DFT results

With PBEsol ΔSCF on r2SCAN+rVV10 geometries, we obtain for a C atom (bonded to 2 H and 2 C; 3.0 Å above the adsorbate-free surface's top heavy atom) of intact adsorbed BuSH on distorted, bare (100) slab of cubic TaN (coverage 0.65 per nm²) (remark: its lab check passed, but had no case like this; the thin slab distorts; the surface is metastable, as it has a lower form; the slab is probably too thin, so it may be 0.4 eV off; the hole is probably overscreened in this small cell) a core-level C 1s binding energy (from the Fermi level, calibrated to one measured line) of 285.96 eV. With PBEsol ΔSCF on HSE06 geometries, we obtain for a Ga atom (bonded to 3 N at 1.98 to 2.00 Å; 0.0 Å from the defect's centre; 0.8 Å into the GaN from the interface at the Ga face (0001) of GaN) at a Ga dangling bond (backed by three N) (charge 0; spin moment 1 μB; 0.8 Å into the GaN from the interface at the Ga face (0001) of GaN) in a stack of Al2SiO5/GaN(0001) interface (remark: atoms' shifts narrowly missed their lab check; one small model of the interface; the mean of any spin-split line) a core-level Ga 2p binding-energy shift (relative to the mean line inside the GaN without the defect) of -0.19 eV. Calculations on a F-for-O substitution adjacent to a Ti-for-Hf substitution in ordered Hf0.5Zr0.5O2 (Pc) (polar orthorhombic phase, Hf and Zr in alternate (001) planes, charge -1, spin 1, on the O site with 2 Hf and 1 Zr at a mean 2.11 Å, about C1 symmetry, nucleus: F with 1 Ti at 2.19 Å, 1 Hf at 2.23 Å, 1 Zr at 2.24 Å and 1 O at 2.47 Å, part of the defect, 2.19 Å from the atom with the most spin) with PBEsol on HSE06 geometries (remark: in a test radical the isotropic part was over 25% off the all-electron value) yield an isotropic ¹⁹F hyperfine coupling a of -5.42 MHz and an axial ¹⁹F hyperfine coupling b (A∥ = a + 2b) of -4.16 MHz. Calculations on a C atom (bonded to H and 2 C; one of 3 alike) of intact adsorbed pyridine on SiO2 (amorphous, dried, strained and exposed Si, free OH: 1.4/nm²) (coverage 0.69 per nm²) with r2SCAN ΔSCF on r2SCAN+rVV10 geometries (remark: not checked against measurements; one small patch, and a learned potential made the glass; the surface is metastable, as it has a lower form) yield an initial-state part of the C 1s shift (relative to C bonded to H and 2 C in gaseous pyridine, a mean over 3 such atoms) of 1.91 eV. Calculations on the aqueous cleavage of the Si-O bond of SiF-O at a corner of the cube Si8O12, whose other corners bear H (a cluster model of SiO2) by HF with H3O⁺ (3 further explicit waters, etchant at 1 mol/L, its parts already together, associative path) with LC-ωPBE-D3(BJ)/SMD//B3LYP-D4 (remark: this method missed its lab check) yield a Gibbs energy barrier at 25 °C (largest rise from the reactants or any minimum reached first) of 77.7 kJ/mol and a log10 of the Eyring rate per bond in s⁻¹ (25 °C, 1 mol/L of preassociated etchant) of -0.8. With r²SCAN, we obtain for C at the Σ19 (331) symmetric tilt grain boundary about [1-10] in fcc Cu (0.9 solute atoms per nm²) (remark: this method missed its lab check) a segregation energy from its most stable site in bulk Cu (negative if bound) (most stable site) of -0.95 eV. Calculations on a surface Ga atom (bonded to 5 O; 1.6 Å below the adsorbate-free surface's top heavy atom) beside the adsorbed product of the step O-H* + Si2Cl6 → O-Si(SiCl3)Cl2* + HCl (SiCl3 = trichlorosilyl) on (010)-oriented β-Ga2O3 with a hydroxylated surface (terminal OH: 5.8 × 10¹⁴ cm⁻², bridging OH: 5.8 × 10¹⁴ cm⁻²) (coverage 0.73 per nm²) with r2SCAN on r2SCAN+rVV10 geometries (remark: the product may have lower forms) yield a Bader charge of Ga (ground state) of 1.95 e and a Bader charge of Ga (with the core hole, counting its charge) of 2.35 e. With r2SCAN+rVV10, we obtain for a shorted FeCAP made of (001)-oriented Pca21 Hf0.5Zr0.5O2 and (111)-oriented, vanadium-terminated VN electrodes (8 cation planes thick, ordered alloy, rock-salt VN strained to fit the film, abrupt single-domain model, polarization counted from cubic fluorite, polarized from bottom to top, with one O moved from the film's outermost layer into the electrode at the bottom interface, one per 79 Å², neutral cell, planes counted from the interface that the polarization points away from) (remark: not checked against measurements; an electrode reconstructed; the defect may be spread over several sites) a mean cation Bader charge in cation plane 7 of 2.66 e and a mean cation Bader charge in cation plane 8 of 2.16 e. With LAK on r2SCAN geometries, we obtain for an In atom (bonded to 5 O; 3.35 Å from the defect) at interstitial H (charge -1; as H on metal; nearest metals Zn at 1.6 Å, Zn at 1.8 Å, Zn at 2.6 Å, Ga at 2.9 Å and Ga at 3.4 Å) in amorphous In-Ga-Zn-O (In:Ga:Zn = 1:3:6) (remark: such values missed their lab check, which had only other elements; a learned potential made the glass; usually not the lowest form at this charge; includes a lasting rearrangement of the glass) a quadrupole coupling C_Q of ¹¹⁵In of 328 MHz. Calculations on N at the coincidence interface of Cu(111) with N-terminated wurtzite AlN(000-1) (one solute atom per 0.72 nm², matched at 13:9 surface cells, rotated by 13.9°, AlN strained by -2.2% and -2.2%) with r²SCAN (remark: not checked against measurements; an idealized interface, with no sites tried inside the AlN; the cell's two interfaces act on each other across the thin layer; the fracture surfaces are metastable; the conductor would break within itself first) yield a free-surface segregation energy from an interstitial site in bulk Cu (negative if bound) (solute on the Cu fracture surface) of -0.95 eV. Calculations on an O atom (bonded to 1 Ga and 2 Zn; 3.82 Å from the defect) at an O vacancy (charge 0; the missing O was bonded to 3 Ga; nearest metals Ga at 1.6 Å, Ga at 1.7 Å, Zn at 3.4 Å, Zn at 3.4 Å and Ga at 3.5 Å) in non-crystalline Ga-Zn oxide of metal composition Ga:Zn = 2:1 with HSE06 on r2SCAN geometries (remark: such values missed their lab check; a learned potential made the glass; includes a lasting rearrangement of the glass) yield a quadrupole coupling C_Q of ¹⁷O of 5.65 MHz. Calculations on amorphous Ru72B28 with one Ru atom replaced by Au (mean over sites) with RPBE on r2SCAN geometries (remark: not checked against measurements; a learned potential made the glass) yield a substitution energy (against bulk Au and bulk Ru) of 1.10 eV.